Calculated properties

ordered CdSn$_{0.5}$Ge$_{0.5}$P$_2$ (No. 82) / PET-MAD-S 1.6 (machine-learned potential) / formation energy -0.17 eV per atom
TiAgBr$_6$ (No. 2) / PBEsol / formation energy -0.91 eV per atom
Rb$_2$SnH$_6$ (No. 225) / HSE06 (remark: doubtful: it includes the strain energy of another functional's geometry) / formation energy -0.01 eV per atom
BiSb$_3$Ge$_2$O$_{10}$ (No. 1) / MACE-MPA-0 (machine-learned potential) / formation energy -1.58 eV per atom
AuCd-type NbPt / HSE06 / formation energy -0.75 eV per atom
In$_4$GaBSb$_6$ (No. 21) / HSE06 (remark: doubtful: it includes the strain energy of another functional's geometry) / formation energy -0.03 eV per atom
ordered AlP$_{0.125}$As$_{0.625}$Sb$_{0.25}$ (No. 160) / PBEsol / formation energy -0.34 eV per atom
HfZr$_3$C (No. 221) / BEEF-vdW / formation energy -0.26 eV per atom
CaY$_3$ (No. 123) / r2SCAN / formation energy 0.09 eV per atom
SrSbAs (No. 63) / PBEsol / formation energy -0.76 eV per atom
Pb$_3$SrO$_4$ (No. 65) / r2SCAN / formation energy -1.52 eV per atom
Ca2LaNbO6 (C2/m) / SevenNet-0 (machine-learned potential) / formation energy -3.01 eV per atom
LiCd$_2$AlO$_4$ (No. 121) / r2SCAN / formation energy -2.01 eV per atom
SrMgO$_2$ (No. 129) / PBEsol / formation energy -2.68 eV per atom
MgCdSnSe$_2$S (No. 8) / r2SCAN / formation energy -0.84 eV per atom
NaLaAuP (F-43m) / PBEsol / formation energy -0.74 eV per atom